* B19 PtMo: PBEsol+DMFT largest local d moment surviving at long times in the paramagnet 0.082 μB, maximum equal-time d-shell moment 1.755 μB, quasiparticle mass renormalization 1.084